{"formula": "hydroxylated hexagonal La2O3(0001) with a surface OH concentration of 10.0 × 10¹⁴ cm⁻²", "case": "reaction O-H* + O-HfCl3* → (O)2HfCl2* + HCl (later ligand exchange; following O-H* + HfCl4 → O-HfCl3* + HCl; the grafted Hf is bonded to one O and two OH of the surface), 1.20 nm² supercell", "xc": "HSE06-D3(BJ)//r2SCAN+rVV10", "remark": "not checked against measurements", "overall reaction energy, products separated [eV]": 2.15, "E_rxn to the isolated products, best site sampled [eV]": 1.76, "reaction energy, final state = products on the surface before desorption [eV]": 1.69, "ΔE_des of the gaseous product [eV]": 0.46}